* Ag3Cu3Al (R3m), In substituting for Ag (site 3 of 3), 1 in 12: DFT-PBEsol density of states within about 0.4 eV of the Fermi level 0.295 states/eV per atom
* Ba3Ga2Ge2 (Immm, no. 71): r2SCAN+rVV10 density of states within about 0.4 eV of the Fermi level 0.374 states/eV per atom
* Mo3As (Pm-3n, no. 223): DFT-PBEsol density of states within about 0.4 eV of the Fermi level 0.661 states/eV per atom, shear modulus (Hill average) 97.70 GPa, Young's modulus (Hill average) 259.6 GPa, elastic constant C11 403.6 GPa, elastic constant C12 177.2 GPa, elastic constant C44 88.57 GPa
* In8N5As3 (P3m1, no. 156), point defect Pb_In (site 2 of 8), on 1 of 24 sublattice sites: hybrid DFT (HSE06) density of states within about 0.4 eV of the Fermi level 0.111 states/eV per atom
* Ru2Ir9Ni (P4/mmm, no. 123), neutral point defect V_Ni, 48 atoms/cell: DFT-PBEsol density of states within about 0.4 eV of the Fermi level 0.975 states/eV per atom
* Fe5Co2Ni (I4/mmm), neutral Fe-on-Ni antisite, 32-atom cell: DFT-PBEsol density of states within about 0.4 eV of the Fermi level 0.820 states/eV per atom, spin polarisation near the Fermi level -41.95 %, net spin moment of the cell 70.56 μB, largest spin moment on one atom 2.699 μB
* corundum-type dititanium trioxide, point defect C_O, on 1 of 24 sublattice sites: DFT-PBEsol (remark: doubtful: the average over energy may be far from the value at the Fermi level itself, and can even change the other way) density of states within about 0.4 eV of the Fermi level 0.457 states/eV per atom
* NbWMo2Se8 (Cm, no. 8), neutral point defect V_Se (site 2 of 8), 24 atoms/cell: GFN1-xTB (tight binding) (remark: doubtful: the cells may differ in a second way, such as a distortion that only some of them made, so their differences needn't come from the stated change) density of states within about 0.4 eV of the Fermi level 0.494 states/eV per atom
* NbMoSSe3 (Pmm2, no. 25), neutral point defect V_Nb (next to 6 Se), 24 atoms/cell: rVV10 (remark: doubtful: the cell, or its vacuum, may be too small for this result) density of states within about 0.4 eV of the Fermi level 0.459 states/eV per atom
* AuBiSbF12 (P1): SCAN+rVV10 density of states within about 0.4 eV of the Fermi level 0.169 states/eV per atom
* ScZrFeSi2 (C2/m): DFT (LDA) density of states within about 0.4 eV of the Fermi level 0.696 states/eV per atom
* CuAl3 (P-3m1, no. 164): hybrid DFT (HSE06) density of states within about 0.4 eV of the Fermi level 0.281 states/eV per atom
* TaC (tantalum(IV) carbide) (P6_3/mmc, no. 194), point defect Zr_Ta, on 1 of 18 sublattice sites: DFT (r2SCAN) density of states within about 0.4 eV of the Fermi level 0.339 states/eV per atom
* Hf2InN (R-3m): DFT (LDA) density of states within about 0.4 eV of the Fermi level 0.371 states/eV per atom
* La2ScPd4Si3 (P-4m2, no. 115): HISS density of states within about 0.4 eV of the Fermi level 0.459 states/eV per atom
* Sm2Ti2O5S2 (I4/mmm, no. 139): DFT-PBEsol density of states within about 0.4 eV of the Fermi level 1.224 states/eV per atom, spin polarisation near the Fermi level 97.90 %, largest spin moment on one atom 5.061 μB
* TiTaW2Co12 (Amm2, no. 38), point defect Zr_W (site 1 of 2), on 1 of 4 sublattice sites: DFT-PBEsol density of states within about 0.4 eV of the Fermi level 1.072 states/eV per atom
* Ba3Ru2BiO9 (P-3m1), N substituting for O (next to 1 Ru), 1 in 18: optB88-vdW density of states within about 0.4 eV of the Fermi level 0.570 states/eV per atom
* Ti2Ga (I4/mmm): DFT (r2SCAN) density of states within about 0.4 eV of the Fermi level 0.653 states/eV per atom
* FeCo3Ni8 (P-31m), Au substituting for Ni (next to 3 Fe and 9 Ni), 1 in 24: DFT-PBEsol density of states within about 0.4 eV of the Fermi level 1.103 states/eV per atom, spin polarisation near the Fermi level -63.59 %, largest spin moment on one atom 2.731 μB
* Sr2CaPt4Ga3 (C222, no. 21), point defect Au_Pt (site 3 of 3), on 1 of 12 sublattice sites: DFT-PBEsol density of states within about 0.4 eV of the Fermi level 0.488 states/eV per atom
* ZrTi2InB (P2/m, no. 10), point defect Hf_Zr, on 1 of 6 sublattice sites: DFT (r2SCAN) density of states within about 0.4 eV of the Fermi level 0.636 states/eV per atom
* BaAu (Pnma, no. 62): vdW-DF3-opt1 density of states within about 0.4 eV of the Fermi level 0.650 states/eV per atom
* VNi14Ge (P4/mmm, no. 123): r2SCAN+rVV10 (remark: doubtful) density of states within about 0.4 eV of the Fermi level 0.999 states/eV per atom, spin polarisation near the Fermi level -61.93 %, largest spin moment on one atom 0.909 μB